Calculated properties

Nb5GaB2 (I4/mcm) by r2SCAN → density 7.95 g/cm³, energy above competing phases 18 meV/atom, cohesive energy 6.49 eV/atom, states at Fermi level 0.48 per eV per atom
Sc5As2Se4 (C2/m) by r2SCAN+rVV10 → volume 21.9 Å³/atom
Zr3O3N2 (Cmcm), start: r²SCAN by GW (G₀W₀@r2SCAN) → theoretical band gap 4.36 eV
MgZn7O8 (P3m1) by r2SCAN → lattice thermal conductivity in its best direction at 300 K by the Boltzmann equation in r2SCAN 32.10 W/(m K)
CdSb2 (I4122) by r2SCAN+rVV10 → shear modulus 16 GPa, Young's modulus 41 GPa
NbNiAs2 (Pnma) by r2SCAN → spin polarisation of the current, negative for the minority spin 0.00 %, lowest plasma frequency of any direction 2.36 eV, highest plasma frequency of any direction 2.87 eV, resistivity times mean free path 25.0 10⁻¹⁶ Ω m², resistivity times mean free path, along the best axis 21.9 10⁻¹⁶ Ω m², resistivity times mean free path, along the worst axis 30.7 10⁻¹⁶ Ω m²
Y3Si5 (P-62c) by r2SCAN → width of the hyperbolic range of photon energy 0.00 eV, chroma C* 4, lightness L* 78, redness a* 4, yellowness b* 2, least plasma energy over polarisations 2.28 eV
PdGe2 (Pnnm), (110) surface by r2SCAN+rVV10 → work function 4.49 eV
Cr3Ta8O24 (Pmm2) by r2SCAN+U (remark: the magnetic order is undecided) → net magnetic moment 0.08 μB/atom
Sb3AsTe3 (R-3m) by r2SCAN+rVV10 → formation energy -0.07 eV/atom
Sr3Ga2O6 (I4/mmm) by r2SCANh → static dielectric constant 14.7
Sb2SiTe4 (R-3m) by HSE06 (remark: without spin-orbit coupling) → theoretical band gap 0.24 eV
TiNbN2 (P4/mmm) by r2SCAN → least plasma energy over polarisations 9.13 eV, ratio of the second-greatest to the greatest of the three principal plasma energies 1, share of sunlight that a flat surface absorbs 14 %, transmittance of daylight through a film 10 nm thick 51 %, plasmonic quality −ε1/ε2 at 633 nm 4.89, reflectance at 633 nm 91 %
Ti3TcRh2 (P-3m1) by r2SCAN → net magnetic moment 0.00 μB/atom
CuAu-I GaAlAs2 (112) by r2SCAN → surface energy 0.79 J/m2
Pb3O4 (110) (Pbam) by r2SCAN → ionization energy 5.51 eV